Calculated properties

crystal, theory, nearest O neighbor distance at the minimum-energy binding site [angstrom], "adatom z coordinate at its ground-state site, with the clean surface's topmost atom at z = 0 [angstrom]", q_Bader at the most stable adsorption site [e], size of the adatom's Hirshfeld spin moment at its lowest-energy binding site [Bohr magnetons]
isolated Sn atom adsorbed on the clean α-Al2O3(0001) surface, r2SCAN+rVV10, 2.16, 1.83, 0.21, 0.00